Calculated properties

[LAK] tantalum niobium phosphide TaNb3P4 (No. 12): near-Fermi-level density of states (DOS, window half-width ≈ 0.2 eV) = 0.671 states/eV per atom
[SCAN] La-Sc-Ta compound La2ScTa (No. 25), with the lattice vectors of La2ScV: near-Fermi-level density of states (DOS, window half-width ≈ 0.2 eV) = 1.362 states/eV per atom, mean magnitude of the group velocity on the Fermi surface = 2.480 10⁵ m/s
[optB88-vdW] hafnium nickel titanium silicide HfNiTi2Si4 (No. 123): near-Fermi-level density of states (DOS, window half-width ≈ 0.2 eV) = 0.590 states/eV per atom
[PBE] AuPO2 (No. 166), with the lattice vectors of AuAsO2 (remark: doubtful): near-Fermi-level density of states (DOS, window half-width ≈ 0.2 eV) = 0.085 states/eV per atom
[r2SCAN] HfTaS2Te2, nanosheet, biaxial in-plane strain ε = -0.5%: near-Fermi-level density of states (DOS, window half-width ≈ 0.2 eV) = 0.463 states/eV per atom, energy relative to the unstrained structure = 0.721 meV per atom, mean normal membrane stress (tension positive) = -0.430 N/m
[r2SCAN] Pd2Ni2SiGe3 (No. 6): near-Fermi-level density of states (DOS, window half-width ≈ 0.2 eV) = 0.308 states/eV per atom
[rVV10] PtSeTe (No. 156), pressurized to 0.5 GPa: near-Fermi-level density of states (DOS, window half-width ≈ 0.2 eV) = 0.351 states/eV per atom, mean magnitude of the group velocity on the Fermi surface = 4.915 10⁵ m/s
[PW91] La-Pt-In compound LaPt4In (No. 216): near-Fermi-level density of states (DOS, window half-width ≈ 0.2 eV) = 0.457 states/eV per atom
[rev-vdW-DF2] In4C2Sn (No. 160), (0001)-plane biaxial strain: +3%: near-Fermi-level density of states (DOS, window half-width ≈ 0.2 eV) = 0.337 states/eV per atom, energy relative to the unstrained structure = 12.40 meV per atom, direction-averaged in-plane stress σ_ip (positive for tension) = 3.227 GPa
[PW91] CoAs (Pnma), +1.5% biaxial strain in the (001) plane: near-Fermi-level density of states (DOS, window half-width ≈ 0.2 eV) = 0.629 states/eV per atom, degree of spin polarisation around E_F = 7.46 %, largest local spin magnetic moment μ_spin = 0.204 Bohr magnetons
[rev-vdW-DF2] InGa3N3Sb (No. 156): near-Fermi-level density of states (DOS, window half-width ≈ 0.2 eV) = 0.133 states/eV per atom
[revPBE] hafnium vanadium molybdenum nitride HfVMo2N4 (No. 25), with the lattice vectors of HfZrMo2N4: near-Fermi-level density of states (DOS, window half-width ≈ 0.2 eV) = 0.388 states/eV per atom
[PBE+D3(BJ)] molybdenum rhenium telluride MoReTe4 (No. 187), pressurized to 4.5 GPa: near-Fermi-level density of states (DOS, window half-width ≈ 0.2 eV) = 0.555 states/eV per atom, largest local spin magnetic moment μ_spin = 0.000 Bohr magnetons
[r2SCAN] Mo2Ga (P63/mmc): near-Fermi-level density of states (DOS, window half-width ≈ 0.2 eV) = 0.755 states/eV per atom
[PBEsol] Ag-Cu-Al compound AgCuAl4 (No. 123), pressurized to 2.5 GPa: near-Fermi-level density of states (DOS, window half-width ≈ 0.2 eV) = 0.277 states/eV per atom
[LDA] Ni2GeSi (Pmc21), -1.2% biaxial strain in the (001) plane: near-Fermi-level density of states (DOS, window half-width ≈ 0.2 eV) = 0.274 states/eV per atom